Calculated properties

HfZr6In (space group Amm2), +1.6% uniaxial strain along [001] by HSE06 → DOS near EF (about ±0.4 eV) 0.938 states/eV per atom, strain energy 2.108 meV/atom, tension-positive uniaxial stress 1.726 GPa
Ti2SnMoS8 (space group #25) by rev-vdW-DF2 → DOS near EF (about ±0.4 eV) 0.557 states/eV per atom
Pd2Ni13 (space group #2), lattice fixed to that of Pd2Cu13 by PBEsol → DOS near EF (about ±0.4 eV) 1.570 states/eV per atom, spin polarisation in the vicinity of the Fermi level -69.10 %, largest local spin magnetic moment μ_spin 0.715 μ_B
Ir2Pd2CoNi3Si4 (space group #42), sheared by +2.25% between the [010] and [100] axes by r2SCAN → DOS near EF (about ±0.4 eV) 0.485 states/eV per atom, strain energy 2.118 meV/atom, shear stress τ 2.458 GPa
LuNi6Se8 (space group #225) by HSE06 → DOS near EF (about ±0.4 eV) 0.442 states/eV per atom
ScRhGa (space group Pnma) by r2SCAN → DOS near EF (about ±0.4 eV) 0.597 states/eV per atom
TiAlB4 (space group #191) by rMS-RPBEl → DOS near EF (about ±0.4 eV) 0.199 states/eV per atom
HfVPt2Se8 (space group #10), without spin polarization by r²SCAN+D3(BJ)-ATM → DOS near EF (about ±0.4 eV) 0.400 states/eV per atom, energy difference E − EFM (reference initialized as FM) 403.0 meV per V atom
ordered Ta0.5Nb0.5S2 (space group #164), biaxially strained by -1% in the (0001) plane by LDA → DOS near EF (about ±0.4 eV) 0.670 states/eV per atom
Sn8GaN4 (space group #87) by r2SCAN → DOS near EF (about ±0.4 eV) 0.307 states/eV per atom
Ag8In3Sn (space group #160), lattice fixed to that of Cu8In3Sn by PBEsol → DOS near EF (about ±0.4 eV) 0.221 states/eV per atom
Au2SnBi (space group #156) by PBEsol → DOS near EF (about ±0.4 eV) 0.397 states/eV per atom
Cr2BiTe6 (space group P-31m), spins ferromagnetic by HLE17 → DOS near EF (about ±0.4 eV) 0.590 states/eV per atom, spin polarisation in the vicinity of the Fermi level 7.07 %, largest local spin magnetic moment μ_spin 3.542 μ_B
PtSiGe (space group P42/mmc) by PBEsol → DOS near EF (about ±0.4 eV) 0.360 states/eV per atom, total energy with respect to the P4/nmm-ordered phase 36.84 meV/atom
Ru3Pt2PdNi6 (space group Pmm2) by vdW-DF-cx → DOS near EF (about ±0.4 eV) 1.682 states/eV per atom
ordered NbSe0.5S0.5 (space group #8), biaxially strained by +2% in the (001) plane by r2SCAN → DOS near EF (about ±0.4 eV) 0.642 states/eV per atom, strain energy 12.77 meV/atom, mean in-plane normal stress in the tension-positive convention 6.165 GPa